Calculated properties

[LAK on r²SCAN geometries] glassy InGaZnO4, O atom (bonded to 2 Ga and 1 Zn; 2.91 Å from the defect) at an O vacancy holding two H (charge +2; as one H on metal and a hydroxyl; the missing O was bonded to 3 In and 1 Ga; nearest metals In at 2.1 Å, In at 2.2 Å, Ga at 2.3 Å, In at 2.4 Å and Ga at 3.4 Å) (remark: such values missed their lab check; a learned potential made the glass): quadrupole coupling C_Q of ¹⁷O = 5.01 MHz